Compound	Space group	Case	Theory	EA [eV]
MgRb2HF3 (100) surface	Immm, no. 71	8.1-Å-thick slab	r²SCAN	0.3
ordered Sc0.6Ga0.2Al0.2N (010) surface	Imm2, no. 44	8.8-Å-thick slab	vdW-DF-cx	3.1
Al2CuAgTe4 (100) surface	I-42m, no. 121	15.2-Å-thick slab	PBEsol	4.5
AlGaBAs3 (100) surface	Imm2, no. 44	7.5-Å-thick slab	vdW-DF3-opt2	4.7